DFT results

Calculations on TaMnRhPt (space group Pmmm) with r²SCAN yield a DOS at the Fermi level (SOC included) of 0.51 per eV per atom and a cohesive energy per atom with spin-orbit coupling (SOC) of 5.89 eV/atom.
With r²SCAN, we obtain for Sr₂Zn₄GaSn₃ (space group P4̄m2) a DOS at the Fermi level (SOC included) of 0.24 per eV per atom.
With r²SCAN, we obtain for Cu₂HgO₃ (space group Pmmn) a DOS at the Fermi level (SOC included) of 0.013 per eV per atom.
With r²SCAN, we obtain for Ca2Rh3IrGa4 (space group P-4m2) a DOS at the Fermi level (SOC included) of 0.34 per eV per atom.
With r²SCAN, we obtain for CuPtSe₃ (space group C2/m) a DOS at the Fermi level (SOC included) of 0.56 per eV per atom.
With r²SCAN, we obtain for TiRhPtAu (space group I-4m2) a DOS at the Fermi level (SOC included) of 0.51 per eV per atom.
With r²SCAN, we obtain for MgTaCoRu (space group F4̄3m) a DOS at the Fermi level (SOC included) of 0.17 per eV per atom and a cohesive energy per atom with spin-orbit coupling (SOC) of 5.23 eV/atom.
Calculations on Zr₃IrS (space group Cmcm) with r²SCAN yield a DOS at the Fermi level (SOC included) of 0.40 per eV per atom and a cohesive energy per atom with spin-orbit coupling (SOC) of 6.41 eV/atom.
Calculations on TaVW (space group Imma) with r²SCAN yield a DOS at the Fermi level (SOC included) of 0.46 per eV per atom and a cohesive energy per atom with spin-orbit coupling (SOC) of 6.72 eV/atom.
Calculations on Ti₄CBi₂ (space group Pbam) with r²SCAN yield a DOS at the Fermi level (SOC included) of 0.70 per eV per atom.
With r²SCAN, we obtain for MoMn2PtN (space group P4/mmm) a DOS at the Fermi level (SOC included) of 0.72 per eV per atom.
With r²SCAN, we obtain for K₂Ir₃O₉ (space group I23) a DOS at the Fermi level (SOC included) of 0.33 per eV per atom and a cohesive energy per atom with spin-orbit coupling (SOC) of 4.44 eV/atom.